DFT results

With r2SCAN+rVV10, we obtain for a monolayer of SnS-type SnSiSe2 whose upper sublayer holds Si and Se and whose lower sublayer holds Sn and Se (lowest-lying structure retained from a 2×2-cell search, lattice of the polar form, space group P1) (remark: not checked against measurements; the gap closes away from the polar form, so it's sensitive to the k-mesh; only roughly relaxed, and may have returned to the polar or another known form) a total-energy difference E − E(polar) of -150.00 meV per 4-atom cell.